Cs1 F2 Nb1 O2 (space group P4/mmm, No. 123), gap: HSE06, wavelength: 589, thickness: 500
functional: r²SCAN+rVV10 with independent particles and HSE06's gap, where absorption reaches 1 per μm
remark: by direct transitions alone, 1.03 eV above the indirect gap
photon energy at α = 1 × 10⁴ cm⁻¹: 3.69 eV

Cs2 F5 O1 V1 (space group I4mm, No. 107), gap: HSE06, wavelength: 228, thickness: 500
functional: r²SCAN with independent particles and HSE06's gap, where absorption reaches 1 per μm
photon energy at α = 1 × 10⁴ cm⁻¹: 5.88 eV

La2 O4 S1 Ti1 (space group Imm2, No. 44)
functional: r²SCAN with independent particles and G0W0's gap, where absorption reaches 1 per μm
remark: by direct transitions alone, 0.12 eV above the indirect gap
photon energy at α = 1 × 10⁴ cm⁻¹: 4.80 eV

Cu1 Rb1 Te3 Ti1 (space group C2221, No. 20)
functional: an independent-particle absorption spectrum (r²SCAN, shifted to HSE06's gap)
remark: by direct transitions alone, 0.26 eV above the indirect gap
photon energy at α = 1 × 10⁴ cm⁻¹: 1.66 eV

Ba1 Ni1 O2 (space group Cmcm, No. 63)
functional: r²SCAN+rVV10 with independent particles and HSE06's gap, where absorption reaches 1 per μm
photon energy at α = 1 × 10⁴ cm⁻¹: 2.83 eV

Ba2ZnAs2 (space group Ibam)
functional: r²SCAN+rVV10 with independent particles and HSE06's gap, where absorption reaches 1 per μm
remark: by direct transitions alone, 0.23 eV above the indirect gap
photon energy at α = 1 × 10⁴ cm⁻¹: 1.40 eV

Si1 Sn1 (space group F-43m, No. 216)
functional: r²SCAN+rVV10 with independent particles and G0W0's gap, where absorption reaches 1 per μm
remark: by direct transitions alone, 0.33 eV above the indirect gap
photon energy at α = 1 × 10⁴ cm⁻¹: 1.49 eV

BaPdS2 (space group Cmcm)
functional: r²SCAN+rVV10 with independent particles and HSE06's gap, where absorption reaches 1 per μm
remark: 0.68 eV above the gap
photon energy at α = 1 × 10⁴ cm⁻¹: 1.87 eV

CaIrO3-type Al2O3
functional: an independent-particle absorption spectrum (r²SCAN, shifted to HSE06's gap)
photon energy at α = 1 × 10⁴ cm⁻¹: 6.56 eV
independent-particle electronic dielectric constant: 3.13
independent-particle birefringence Δn in the long-wavelength limit: 0.025
static refractive index in the independent-particle approximation: 1.77
birefringence at 589 nm (if below the direct band gap): 0.026
refractive index n at 589 nm (below the direct band gap): 1.78
measured: Al2O3 (corundum, R-3c): size of the birefringence 0.008 (ruby and sapphire varieties); Al2O3 (phase not stated): electronic permittivity 3.13, refractive index 1.8 (rounded)

Cl6 Mg1 Ra2 (space group Fm-3m, No. 225), gap: HSE06, wavelength: 589, thickness: 500
functional: r²SCAN+rVV10 with independent particles and HSE06's gap, where absorption reaches 1 per μm
photon energy at α = 1 × 10⁴ cm⁻¹: 6.41 eV

Cd1 In2 Te4 (space group I-42m, No. 121)
functional: r²SCAN+rVV10 with independent particles and r²SCAN+rVV10's gap, where absorption reaches 1 per μm
photon energy at α = 1 × 10⁴ cm⁻¹: 1.17 eV

F6 Na3 Tl1 (space group R3, No. 146), gap: HSE06, wavelength: 589, thickness: 500
functional: r²SCAN with independent particles and HSE06's gap, where absorption reaches 1 per μm
remark: by direct transitions alone, 0.40 eV above the indirect gap
photon energy at α = 1 × 10⁴ cm⁻¹: 5.88 eV

As2 H1 Mg2 Rb1 (space group I4mm, No. 107)
functional: r²SCAN with independent particles and r²SCAN's gap, where absorption reaches 1 per μm
photon energy at α = 1 × 10⁴ cm⁻¹: 2.10 eV

Sr6Si2NH (space group I4/m), gap: HSE06, wavelength: 589, thickness: 500
functional: r²SCAN with independent particles and HSE06's gap, where absorption reaches 1 per μm
photon energy at α = 1 × 10⁴ cm⁻¹: 0.98 eV

Cu1 Lu1 Sr1 Te3 (space group Cmcm, No. 63)
functional: r²SCAN+rVV10 with independent particles and HSE06's gap, where absorption reaches 1 per μm
remark: by direct transitions alone, 0.74 eV above the indirect gap
photon energy at α = 1 × 10⁴ cm⁻¹: 1.99 eV

K1 Na1 O3 Te1 (space group P-3, No. 147)
functional: an independent-particle absorption spectrum (r²SCAN, shifted to HSE06's gap)
remark: by direct transitions alone, 0.13 eV above the indirect gap
photon energy at α = 1 × 10⁴ cm⁻¹: 4.75 eV